DFT results

According to HSE06@PBE, the (010) surface of Ga3AlAs4 [Cm] (8.2 Å film) has an ionisation energy of 5.4 eV.